Q: What does rev-vdW-DF2//r²SCAN+rVV10 give for the ligand transfer F* + CH3OH → OCH3* + HF, which hands OCH3 to a top Si atom (originally bonded to 3 O and 1 F) on α-cristobalite SiO₂(101), θ(F) = 4.9 nm⁻² (1.63 nm² cell) (remark: not checked against measurements)?
A: The adsorption energy of the unreacted molecule (negative = exothermic) is -0.34 eV, the energy of the separated products relative to the separated reactants is 0.23 eV, the reaction energy from the separated reactants to the adsorbed products, before desorption is -0.04 eV and the E_des(product) is 0.27 eV.

Q: What does PBEsol on HSE06 geometries give for the complex formed by a zinc-for-aluminum substitution and a zinc-for-aluminum substitution (ZnAl–ZnAl) in 2H-aluminum nitride (charge 0, spin 1, about Cs symmetry, nucleus: Zn with 4 N at 1.94 to 2.30 Å, part of the defect, 1.98 Å from the atom with the most spin) (remark: not a gapped ground state in this method; sensitive to the k-mesh)?
A: The C_Q(⁶⁷Zn) is 43.5 MHz and the N↑ − N↓ in the atom's Voronoi cell is 0.076 electrons.

Q: What does LAK on r²SCAN geometries give for an O atom (bonded to 1 In and 2 Ga; to 2 In and 2 Ga without the defect; 3.10 Å from the defect) at an O vacancy (charge 0; the missing O was bonded to 3 Ga; nearest metals Ga at 1.2 Å, Ga at 1.7 Å, Ga at 3.0 Å, Zn at 3.1 Å and Ga at 3.5 Å) in non-crystalline In–Ga–Zn oxide with [In]:[Ga]:[Zn] = 1:4:1 (remark: such values missed their lab check; a learned potential made the glass)?
A: The NQCC C_Q for ¹⁷O is -2.87 MHz.

Q: What does HSE06 ΔSCF on r²SCAN+rVV10 geometries give for a C atom (in C7H11NZr; bonded to H, 2 C and Zr; one of 5 alike) of the adsorbed product of the step O-H* + O-Zr(C5H5)(NMe2)2* → (O)2Zr(C5H5)(NMe2)* + HNMe2 (earlier: ZrCp(NMe2)3 binds at O-H and loses NMe2 as HNMe2) on hydroxylated monoclinic HfO2(-111), with 2.3 terminal OH and 2.3 bridging OH per nm² (coverage 0.76 per nm²) (remark: its lab check passed, but had no case like this; the product may have lower forms)?
A: The E_B(C 1s) (adsorbate-free surface E_vac = 0, calibrated to one experimental line) is 289.49 eV.